MnTaO2N in Cc | r²SCAN+rVV10 | net magnetization 0.00 μB/atom
Sc2GaHfSe6 in C2/m | r²SCAN+rVV10 | crystal density 5.15 g/cm3 | ΔE vs. competing phases 90 meV atom⁻¹ | cohesive energy (E_coh) 4.93 eV/atom
Li3BiSn2O8 in P43212 | r²SCAN | crystal density 5.92 g/cm3 | ΔE vs. competing phases 12 meV atom⁻¹ | cohesive energy (E_coh) 4.35 eV/atom
Li4TiSe4 in Pnma, (011) surface | r²SCAN+rVV10 | surface energy σ 0.42 J/m^2